Crystal; Space group; Theory; Energy of formation [eV/atom]
Zn2AuCuTb2; Pmc2_1, no. 26; PBE; -0.5